monoclinic GdCu$_{2}$O$_{4}$ (C2/c), at 300 K
functional: r²SCAN
a-axis lattice thermal conductivity: 14 W/(m·K)
b-direction phonon thermal conductivity k$_{ph}$: 15 W/(m·K)
κ$_{L}$,c: 14 W/(m·K)

orthorhombic RbLiHfS$_{3}$ (Cmcm), at 600 K
functional: r²SCAN
lattice contribution to the thermal conductivity: 1.3 W/(m·K)
monoisotopic lattice thermal conductivity: 1.3 W/(m·K)
κ$_{lat}$ (grain size 100 nm): 1.1 W/(m·K)
phonon thermal diffusivity: 0.76 mm²/s
isochoric heat capacity per unit volume: 1.76 MJ/(m³ K)
specific-heat-weighted anharmonic phonon linewidth in percent of frequency: 7.0

trigonal Ba$_{3}$ZnRu$_{2}$O$_{9}$ (P$\bar{3}$m1), at 600 K
functional: r²SCAN
a-axis lattice thermal conductivity: 2.4 W/(m·K)
b-direction phonon thermal conductivity k$_{ph}$: 2.4 W/(m·K)
κ$_{L}$,c: 2.2 W/(m·K)

SrAgP (P63/mmc), at 300 K
functional: r²SCAN
a-axis lattice thermal conductivity: 4.0 W/(m·K)
b-direction phonon thermal conductivity k$_{ph}$: 4.0 W/(m·K)
κ$_{L}$,c: 3.2 W/(m·K)

Mg2TiSnO6 (R3), at 300 K
functional: r²SCAN
lattice contribution to the thermal conductivity: 10 W/(m·K)
monoisotopic lattice thermal conductivity: 10 W/(m·K)
κ$_{lat}$ (grain size 100 nm): 5.8 W/(m·K)
phonon thermal diffusivity: 3.5 mm²/s
isochoric heat capacity per unit volume: 2.89 MJ/(m³ K)
specific-heat-weighted anharmonic phonon linewidth in percent of frequency: 1.5

tetragonal CuZn$_{2}$AlSe$_{4}$ (I$\bar{4}$2m), at 300 K
functional: r²SCAN
a-axis lattice thermal conductivity: 8.2 W/(m·K)
b-direction phonon thermal conductivity k$_{ph}$: 8.2 W/(m·K)
κ$_{L}$,c: 8.6 W/(m·K)

orthorhombic YCuO$_{3}$ (Pbcm), at 300 K
functional: r²SCAN
lattice contribution to the thermal conductivity: 10 W/(m·K)
monoisotopic lattice thermal conductivity: 10 W/(m·K)
κ$_{lat}$ (grain size 100 nm): 6.0 W/(m·K)
phonon thermal diffusivity: 3.9 mm²/s
isochoric heat capacity per unit volume: 2.64 MJ/(m³ K)
specific-heat-weighted anharmonic phonon linewidth in percent of frequency: 1.7

orthorhombic CaIn$_{2}$S$_{4}$ (Cccm), at 300 K
functional: r²SCAN
a-axis lattice thermal conductivity: 2.4 W/(m·K)
b-direction phonon thermal conductivity k$_{ph}$: 0.99 W/(m·K)
κ$_{L}$,c: 1.1 W/(m·K)

orthorhombic Ba$_{2}$Fe$_{2}$O$_{5}$ (Imma), at 300 K
functional: r2SCAN+U
lattice contribution to the thermal conductivity: 2.0 W/(m·K)
monoisotopic lattice thermal conductivity: 2.0 W/(m·K)
κ$_{lat}$ (grain size 100 nm): 1.7 W/(m·K)
phonon thermal diffusivity: 0.86 mm²/s
isochoric heat capacity per unit volume: 2.37 MJ/(m³ K)
specific-heat-weighted anharmonic phonon linewidth in percent of frequency: 7.1

Rb2SnO2 (P212121), at 300 K
functional: r²SCAN
lattice contribution to the thermal conductivity: 0.76 W/(m·K)
monoisotopic lattice thermal conductivity: 0.77 W/(m·K)
κ$_{lat}$ (grain size 100 nm): 0.67 W/(m·K)
phonon thermal diffusivity: 0.50 mm²/s
isochoric heat capacity per unit volume: 1.52 MJ/(m³ K)
specific-heat-weighted anharmonic phonon linewidth in percent of frequency: 5.2

rhombohedral CrVF$_{6}$ (R$\bar{3}$), at 300 K
functional: r2SCAN+U
lattice contribution to the thermal conductivity: 13 W/(m·K)
monoisotopic lattice thermal conductivity: 13 W/(m·K)
κ$_{lat}$ (grain size 100 nm): 9.4 W/(m·K)
phonon thermal diffusivity: 4.7 mm²/s
isochoric heat capacity per unit volume: 2.78 MJ/(m³ K)
specific-heat-weighted anharmonic phonon linewidth in percent of frequency: 1.7

monoclinic BaFe$_{2}$(P$_{2}$O$_{7}$)$_{2}$ (C2/c), at 600 K
functional: r2SCAN+U
lattice contribution to the thermal conductivity: 1.1 W/(m·K)
monoisotopic lattice thermal conductivity: 1.1 W/(m·K)
κ$_{lat}$ (grain size 100 nm): 1.1 W/(m·K)
phonon thermal diffusivity: 0.40 mm²/s
isochoric heat capacity per unit volume: 2.84 MJ/(m³ K)
specific-heat-weighted anharmonic phonon linewidth in percent of frequency: 5.5